Relaxed structures from a DFT study of Na on Zn's site at the Se core of the 30° Shockley partial in ZnSe (F-43m)

They can include metastable forms and reference structures, such as a clean host or a free molecule. Learned potentials proposed many of the starting structures, and made any amorphous part.

The defect in the dipole's cell (NaSe288Zn287, charge +1), relaxed in r2SCAN:
576
Lattice="21.4935 -19.6491 0.9503 20.2659 19.6491 -1.1305 0 0 16.0278" pbc="T T T"
Se 11.014 9.403 -0.523
Zn 27.247 10.258 -0.533
Se 27.242 12.689 -0.499
Se 15.712 6.135 -0.366
Zn 24.966 6.975 -0.415
Se 17.996 9.398 -0.374
Se 24.946 9.414 -0.436
Zn 13.338 10.199 -0.43
Zn 20.308 10.216 -0.377
Se 13.356 12.673 -0.431
Se 20.31 12.67 -0.356
Zn 15.685 13.471 -0.364
Zn 22.624 13.501 -0.393
Zn 22.737 3.688 -0.264
Se 22.676 6.134 -0.348
Zn 18.022 6.941 -0.34
Se 22.656 15.952 -0.316
Zn 18.067 16.766 -0.278
Se 20.453 2.857 -0.237
Se 25.249 -0.427 -0.069
Zn 20.614 0.409 -0.091
Zn 27.491 0.464 -0.091
Zn 25.427 -2.885 0.124
Se 30.201 -3.623 0.235
Zn 11.566 -2.828 0.216
Se 27.865 -6.944 0.261
Zn 30.185 -6.126 0.334
Zn 9.288 -6.112 0.522
Se 9.258 -3.682 0.609
Zn 32.551 -2.91 0.573
Se 37.226 -3.712 0.657
Zn 4.71 -2.854 0.743
Se 32.765 -0.413 0.848
Se 39.687 -0.421 0.786
Zn 37.41 0.424 0.845
Se 4.853 -0.401 0.916
Zn 2.562 0.424 0.972
Se 37.589 2.87 1.055
Zn 5.13 3.671 1.226
Zn 33.086 3.796 1.193
Se 33.072 6.211 1.251
Zn 30.738 0.67 1.401
Se 30.758 3.035 1.447
Zn 7.528 6.911 1.441
Se 9.873 2.896 1.47
Zn 28.417 7.018 1.45
Se 28.414 9.441 1.454
Zn 26.056 13.442 1.517
Zn 12.192 3.619 1.618
Se 12.202 6.111 1.556
Se 26.138 6.153 1.585
Zn 14.512 6.923 1.625
Se 14.505 9.392 1.582
Se 21.461 9.388 1.625
Zn 16.823 10.198 1.627
Zn 23.766 10.205 1.575
Se 23.746 12.646 1.603
Se 16.834 12.66 1.641
Na 9.726 0.149 1.661
Se 16.972 2.858 1.738
Se 23.906 2.853 1.748
Zn 26.167 3.719 1.662
Se 19.195 6.124 1.671
Zn 21.496 6.941 1.654
Zn 19.153 13.48 1.651
Se 19.188 15.937 1.722
Zn 21.506 16.778 1.694
Zn 19.267 3.673 1.754
Se 14.903 -0.419 1.928
Se 21.788 -0.422 1.93
Se 28.707 -0.409 1.938
Zn 17.17 0.411 1.911
Zn 24.066 0.41 1.917
Se 24.264 -16.772 2.127
Zn 19.65 -15.941 2.132
Se 19.625 -3.68 2.075
Zn 14.992 -2.86 2.101
Zn 21.928 -2.874 2.078
Se 19.71 -13.49 2.207
Zn 22.037 -12.674 2.196
Se 22.048 -10.217 2.214
Zn 17.418 -9.384 2.234
Zn 24.373 -9.419 2.244
Se 24.358 -6.954 2.197
Se 17.381 -6.94 2.201
Zn 26.675 -6.154 2.25
Zn 19.69 -6.129 2.168
Se 12.718 -3.717 2.215
Se 26.638 -3.679 2.151
Zn 28.958 -2.897 2.196
Se 26.675 -13.512 2.259
Zn 15.127 -12.636 2.28
Se 29.022 -10.252 2.343
Se 15.105 -10.203 2.305
Zn 12.763 -6.142 2.298
Zn 10.472 -9.432 2.439
Zn 31.341 -9.434 2.418
Se 31.352 -6.945 2.357
Se 10.47 -7.012 2.457
Zn 33.686 -6.174 2.517
Se 33.728 -3.693 2.579
Se 5.757 -3.774 2.74
Zn 8.079 -3.068 2.712
Zn 36.08 -2.897 2.663
Se 36.228 -0.429 2.834
Zn 40.821 0.427 2.807
Se 1.338 -0.412 2.936
Zn 33.986 0.468 2.872
Zn 5.754 0.415 3.052
Zn 36.478 3.724 3.069
Se 6.28 2.825 3.243
Se 34.153 2.894 3.178
Zn 31.92 7.008 3.277
Zn 8.705 3.573 3.442
Se 29.597 6.227 3.441
Se 7.874 -0.69 3.548
Zn 29.558 3.821 3.468
Se 8.671 6.072 3.473
Zn 11 6.894 3.537
Se 11.005 9.382 3.485
Zn 27.236 10.218 3.475
Se 27.228 12.645 3.505
Se 15.698 6.112 3.638
Zn 24.96 6.958 3.594
Se 17.984 9.382 3.633
Se 24.934 9.395 3.571
Zn 13.328 10.187 3.576
Zn 20.296 10.199 3.631
Se 13.348 12.663 3.577
Zn 15.676 13.465 3.644
Zn 22.602 13.472 3.616
Se 13.446 2.822 3.652
Se 27.339 2.885 3.671
Zn 15.747 3.648 3.715
Zn 22.733 3.681 3.744
Se 22.669 6.125 3.66
Zn 18.008 6.924 3.667
Se 20.291 12.651 3.652
Se 22.604 15.92 3.691
Zn 18.05 16.764 3.734
Se 20.449 2.852 3.769
Se 11.443 -0.529 3.926
Se 18.335 -0.416 3.931
Se 25.247 -0.429 3.94
Zn 13.663 0.359 3.898
Zn 20.617 0.405 3.922
Zn 27.49 0.461 3.916
Se 20.77 -16.772 4.135
Zn 23.107 -15.943 4.126
Se 16.161 -3.684 4.117
Se 23.118 -3.688 4.097
Zn 18.454 -2.863 4.074
Zn 25.426 -2.887 4.132
Se 23.18 -13.489 4.202
Zn 18.569 -12.659 4.215
Se 18.568 -10.211 4.236
Zn 20.886 -9.4 4.214
Se 20.86 -6.946 4.177
Zn 16.221 -6.125 4.21
Zn 23.176 -6.147 4.19
Se 30.201 -3.626 4.243
Se 16.248 -13.483 4.275
Zn 25.52 -12.702 4.259
Se 25.536 -10.233 4.257
Zn 13.948 -9.394 4.319
Zn 27.863 -9.431 4.333
Se 13.92 -6.96 4.3
Se 27.864 -6.949 4.269
Zn 30.184 -6.129 4.341
Zn 11.618 -2.891 4.262
Se 11.637 -10.219 4.438
Zn 9.309 -6.313 4.493
Se 9.37 -3.907 4.549
Zn 32.551 -2.911 4.581
Se 37.213 -3.717 4.666
Zn 4.644 -2.899 4.759
Se 39.662 -0.422 4.805
Se 32.769 -0.415 4.857
Zn 37.389 0.423 4.856
Se 4.575 -0.448 4.979
Zn 2.356 0.463 5.003
Se 37.578 2.87 5.063
Zn 5.132 3.646 5.245
Zn 33.086 3.796 5.206
Se 33.071 6.211 5.271
Zn 30.742 0.669 5.407
Se 9.934 2.762 5.524
Se 30.758 3.034 5.457
Zn 7.517 6.9 5.454
Zn 28.417 7.011 5.46
Se 28.413 9.433 5.466
Zn 26.068 13.462 5.523
Zn 12.249 3.625 5.627
Se 12.192 6.097 5.563
Se 26.136 6.149 5.594
Zn 14.511 6.911 5.629
Se 14.498 9.379 5.588
Se 21.463 9.388 5.632
Zn 16.817 10.189 5.634
Zn 23.769 10.209 5.582
Se 16.826 12.652 5.648
Se 23.758 12.652 5.605
Se 16.963 2.855 5.739
Zn 26.166 3.716 5.671
Se 19.192 6.121 5.677
Zn 21.494 6.94 5.661
Zn 19.144 13.471 5.661
Se 19.172 15.928 5.731
Zn 21.487 16.767 5.709
Se 23.905 2.852 5.756
Zn 19.262 3.669 5.758
Se 14.875 -0.422 5.929
Se 21.787 -0.423 5.942
Se 28.71 -0.41 5.944
Zn 10.41 0.347 5.891
Zn 17.151 0.408 5.914
Zn 24.066 0.409 5.926
Se 8.082 -0.653 5.953
Se 24.238 -16.76 6.14
Zn 19.637 -15.937 6.143
Se 19.628 -3.682 6.09
Zn 15.009 -2.86 6.123
Zn 21.93 -2.875 6.087
Se 19.704 -13.488 6.214
Zn 22.03 -12.672 6.207
Se 22.045 -10.216 6.22
Zn 17.417 -9.386 6.245
Se 24.357 -6.954 6.203
Se 17.383 -6.942 6.216
Zn 19.692 -6.131 6.178
Se 26.638 -3.68 6.157
Zn 28.958 -2.897 6.203
Se 26.667 -13.536 6.272
Zn 15.126 -12.635 6.291
Se 15.103 -10.201 6.32
Zn 24.37 -9.42 6.251
Zn 12.764 -6.168 6.32
Zn 26.675 -6.156 6.256
Se 12.74 -3.737 6.26
Se 29.019 -10.265 6.352
Zn 31.337 -9.443 6.424
Se 31.349 -6.954 6.365
Zn 10.476 -9.452 6.469
Se 10.475 -7.035 6.496
Zn 33.683 -6.178 6.526
Zn 8.139 -3.098 6.489
Se 33.726 -3.697 6.588
Se 5.797 -3.748 6.722
Zn 36.077 -2.898 6.676
Zn 40.771 0.433 6.843
Se 36.227 -0.431 6.854
Zn 5.896 0.378 6.895
Zn 33.985 0.466 6.886
Se 1.268 -0.424 6.987
Zn 36.476 3.722 7.08
Se 6.335 2.785 7.239
Se 34.152 2.892 7.19
Zn 31.919 7.018 7.297
Zn 8.733 3.544 7.492
Zn 29.56 3.824 7.478
Se 8.686 6.042 7.465
Se 29.598 6.231 7.453
Se 11.005 9.377 7.492
Zn 27.241 10.242 7.479
Se 27.237 12.672 7.509
Se 15.703 6.121 7.646
Zn 11.006 6.892 7.551
Zn 24.962 6.968 7.601
Se 17.99 9.388 7.64
Se 24.94 9.406 7.578
Zn 13.329 10.185 7.584
Zn 20.302 10.206 7.638
Se 13.348 12.66 7.584
Zn 22.616 13.486 7.619
Se 13.465 2.846 7.674
Se 27.341 2.887 7.679
Zn 15.773 3.661 7.727
Se 22.671 6.129 7.667
Zn 18.015 6.93 7.674
Se 20.303 12.659 7.656
Zn 15.677 13.464 7.654
Se 22.639 15.934 7.683
Zn 18.055 16.761 7.75
Se 20.446 2.853 7.775
Zn 22.732 3.683 7.75
Se 18.319 -0.414 7.936
Se 25.253 -0.427 7.945
Zn 13.695 0.396 7.905
Zn 20.606 0.406 7.928
Zn 27.495 0.463 7.923
Se 11.417 -0.443 7.984
Se 20.759 -16.769 8.144
Zn 23.099 -15.938 8.147
Se 16.161 -3.682 8.138
Se 23.121 -3.687 8.105
Zn 18.455 -2.861 8.086
Zn 25.428 -2.885 8.138
Se 23.173 -13.486 8.213
Zn 18.569 -12.661 8.226
Se 18.57 -10.213 8.244
Zn 20.886 -9.401 8.223
Se 20.864 -6.948 8.185
Zn 16.22 -6.125 8.223
Zn 23.177 -6.146 8.196
Zn 11.544 -2.883 8.22
Se 16.249 -13.485 8.283
Zn 25.515 -12.706 8.267
Se 25.534 -10.236 8.262
Zn 13.948 -9.389 8.337
Zn 27.861 -9.434 8.339
Se 13.919 -6.955 8.328
Se 27.863 -6.952 8.275
Zn 30.182 -6.132 8.348
Se 30.2 -3.628 8.25
Se 11.636 -10.208 8.473
Zn 9.298 -6.199 8.486
Se 9.284 -3.778 8.495
Zn 32.549 -2.913 8.59
Se 37.216 -3.719 8.676
Zn 4.684 -2.865 8.753
Se 39.661 -0.426 8.848
Se 4.729 -0.422 8.882
Se 32.767 -0.416 8.868
Zn 37.39 0.422 8.881
Zn 2.479 0.433 8.955
Se 37.58 2.869 9.073
Zn 5.156 3.627 9.24
Zn 33.086 3.798 9.216
Se 33.073 6.213 9.284
Zn 30.742 0.671 9.422
Zn 7.526 6.89 9.449
Se 30.759 3.036 9.467
Zn 28.42 7.034 9.467
Se 28.414 9.459 9.474
Zn 26.077 13.496 9.525
Se 9.952 2.815 9.556
Se 12.204 6.116 9.575
Se 26.141 6.161 9.6
Zn 14.524 6.924 9.64
Se 14.507 9.39 9.596
Se 21.47 9.396 9.638
Zn 16.827 10.199 9.641
Zn 23.775 10.224 9.588
Se 23.769 12.667 9.61
Zn 12.267 3.648 9.657
Zn 26.169 3.727 9.676
Se 19.196 6.125 9.685
Zn 21.498 6.947 9.669
Se 16.84 12.661 9.655
Zn 19.162 13.482 9.667
Se 19.207 15.939 9.737
Zn 21.532 16.778 9.709
Se 8.014 -0.558 9.766
Se 16.967 2.858 9.752
Se 23.908 2.858 9.761
Zn 19.267 3.672 9.768
Se 14.841 -0.411 9.943
Se 21.795 -0.422 9.938
Zn 17.132 0.409 9.919
Zn 24.072 0.414 9.929
Se 28.71 -0.408 9.953
Zn 10.194 0.377 9.96
Se 24.266 -16.772 10.131
Se 19.634 -3.683 10.096
Zn 14.976 -2.855 10.127
Zn 21.934 -2.873 10.094
Zn 19.639 -15.938 10.157
Se 19.704 -13.489 10.225
Zn 22.028 -12.67 10.219
Se 22.045 -10.215 10.229
Se 24.357 -6.951 10.209
Se 17.389 -6.945 10.222
Zn 19.697 -6.133 10.185
Se 12.682 -3.68 10.249
Se 26.638 -3.676 10.164
Zn 28.959 -2.895 10.209
Se 26.678 -13.546 10.264
Zn 15.13 -12.639 10.3
Se 15.111 -10.207 10.327
Zn 17.423 -9.388 10.254
Zn 24.369 -9.416 10.254
Zn 26.674 -6.151 10.26
Zn 12.74 -6.118 10.324
Se 29.022 -10.272 10.351
Zn 31.338 -9.443 10.431
Se 31.35 -6.954 10.37
Zn 10.461 -9.374 10.481
Se 10.436 -6.942 10.51
Zn 33.684 -6.178 10.533
Zn 8.103 -2.836 10.488
Se 33.728 -3.696 10.596
Se 5.813 -3.721 10.722
Zn 36.08 -2.9 10.685
Zn 40.859 0.424 10.846
Se 36.227 -0.433 10.871
Zn 6.109 0.395 10.873
Zn 33.986 0.465 10.896
Se 1.381 -0.413 10.978
Zn 36.481 3.722 11.09
Se 34.156 2.89 11.196
Se 6.342 2.836 11.256
Zn 31.914 7.04 11.298
Zn 8.722 3.586 11.514
Zn 29.56 3.833 11.484
Se 8.692 6.079 11.473
Se 29.598 6.241 11.457
Se 11.012 9.392 11.5
Zn 27.245 10.27 11.487
Se 27.233 12.702 11.52
Zn 11.014 6.908 11.566
Zn 24.967 6.981 11.607
Se 17.998 9.395 11.647
Se 24.946 9.421 11.585
Zn 13.337 10.195 11.592
Zn 20.311 10.217 11.644
Se 13.356 12.669 11.59
Zn 22.634 13.504 11.626
Se 13.467 2.856 11.693
Se 27.342 2.892 11.685
Zn 15.777 3.665 11.744
Se 15.709 6.126 11.656
Se 22.678 6.137 11.673
Zn 18.02 6.938 11.682
Se 20.319 12.671 11.664
Zn 15.686 13.47 11.659
Se 22.674 15.955 11.696
Zn 18.074 16.765 11.75
Se 20.454 2.858 11.782
Zn 22.738 3.691 11.756
Se 18.343 -0.415 11.915
Zn 13.645 0.405 11.932
Zn 20.624 0.411 11.923
Zn 27.492 0.468 11.93
Se 11.352 -0.413 11.976
Se 25.251 -0.424 11.952
Se 20.783 -16.773 12.145
Zn 23.123 -15.95 12.14
Se 16.153 -3.683 12.127
Se 23.123 -3.686 12.113
Zn 18.449 -2.863 12.085
Zn 25.429 -2.883 12.146
Se 23.183 -13.493 12.215
Zn 18.572 -12.661 12.237
Zn 20.89 -9.4 12.233
Se 20.866 -6.947 12.194
Zn 16.217 -6.124 12.221
Zn 23.18 -6.145 12.205
Se 16.253 -13.486 12.292
Zn 25.52 -12.699 12.255
Se 18.574 -10.214 12.254
Se 25.536 -10.23 12.26
Zn 13.947 -9.385 12.332
Zn 27.861 -9.424 12.332
Se 13.915 -6.953 12.308
Se 27.864 -6.944 12.276
Se 30.2 -3.624 12.256
Zn 11.504 -2.846 12.252
Zn 30.184 -6.127 12.353
Se 11.627 -10.181 12.467
Zn 9.261 -6.072 12.511
Se 9.201 -3.632 12.53
Zn 32.55 -2.911 12.596
Se 37.231 -3.713 12.681
Zn 4.732 -2.854 12.758
Se 39.697 -0.423 12.837
Se 4.904 -0.402 12.874
Se 32.763 -0.415 12.874
Zn 37.418 0.421 12.88
Zn 2.611 0.426 12.957
Se 37.594 2.869 13.078
Zn 5.148 3.678 13.237
Zn 33.086 3.799 13.217
Se 33.074 6.214 13.275
Zn 30.738 0.674 13.422
Zn 7.518 6.941 13.44
Se 30.758 3.038 13.47
Zn 28.42 7.038 13.472
Se 28.413 9.463 13.476
Zn 26.081 13.508 13.544
Se 9.923 2.811 13.562
Se 12.202 6.113 13.585
Se 26.142 6.164 13.605
Zn 14.519 6.924 13.649
Se 14.509 9.393 13.602
Se 21.475 9.403 13.646
Zn 16.828 10.202 13.647
Zn 23.78 10.232 13.597
Se 23.774 12.676 13.624
Zn 12.243 3.636 13.675
Zn 26.169 3.729 13.683
Se 19.203 6.133 13.692
Zn 21.504 6.954 13.675
Se 16.844 12.665 13.661
Zn 19.165 13.486 13.671
Se 19.216 15.944 13.742
Zn 21.541 16.785 13.712
Se 16.98 2.865 13.761
Se 23.909 2.859 13.768
Zn 19.275 3.681 13.775
Se 14.917 -0.415 13.89
Se 21.79 -0.419 13.948
Zn 17.183 0.416 13.899
Zn 24.068 0.415 13.937
Se 28.708 -0.407 13.959
Zn 10.222 0.363 14.015
Se 24.284 -16.769 14.135
Se 19.628 -3.679 14.098
Zn 14.966 -2.856 14.118
Zn 21.931 -2.871 14.099
Zn 19.655 -15.944 14.159
Se 19.713 -13.493 14.231
Zn 22.039 -12.675 14.223
Se 22.051 -10.219 14.236
Se 24.36 -6.953 14.217
Se 17.386 -6.942 14.224
Zn 19.693 -6.129 14.19
Se 12.688 -3.716 14.223
Se 26.639 -3.678 14.171
Zn 28.959 -2.895 14.217
Se 26.675 -13.503 14.263
Zn 15.13 -12.634 14.304
Se 15.108 -10.202 14.326
Zn 17.421 -9.384 14.258
Zn 24.375 -9.419 14.261
Zn 26.677 -6.154 14.269
Zn 12.745 -6.138 14.311
Se 29.021 -10.232 14.351
Zn 31.344 -9.427 14.437
Se 31.354 -6.941 14.376
Zn 10.452 -9.349 14.475
Se 10.422 -6.914 14.499
Zn 33.689 -6.171 14.538
Se 33.732 -3.691 14.6
Zn 8.116 -2.821 14.626
Zn 36.084 -2.897 14.685
Se 5.825 -3.707 14.753
Zn 40.893 0.421 14.837
Se 36.23 -0.429 14.862
Zn 6.046 0.455 14.912
Zn 33.987 0.467 14.894
Se 1.428 -0.406 14.96
Se 8.214 -0.48 15.074
Zn 36.483 3.723 15.091
Se 34.157 2.893 15.198
Se 6.306 2.893 15.252
Zn 31.916 7.025 15.291
Zn 8.7 3.661 15.505
Zn 29.558 3.828 15.488
Se 8.677 6.14 15.457
Se 29.597 6.235 15.46
Zn 11.012 6.919 15.572
Se 13.481 2.854 15.694
Se 27.34 2.889 15.691
Zn 15.774 3.677 15.745
Se 11.609 -0.463 15.87
Se 18.329 -0.41 15.937
Zn 13.796 0.4 15.9
Zn 23.13 -15.955 16.144
Se 16.152 -3.679 16.124
Se 23.12 -3.687 16.118
Zn 18.446 -2.857 16.088
Se 20.791 -16.775 16.153
Se 23.19 -13.496 16.223
Zn 18.573 -12.66 16.238
Zn 20.89 -9.4 16.236
Se 20.864 -6.946 16.199
Zn 16.214 -6.121 16.223
Zn 23.178 -6.147 16.211
Se 16.253 -13.485 16.295
Zn 25.526 -12.697 16.271
Se 18.572 -10.212 16.258
Se 25.539 -10.228 16.274
Zn 13.948 -9.386 16.336
Se 13.914 -6.955 16.309
Se 11.633 -10.2 16.442
Zn 27.865 -9.426 16.352
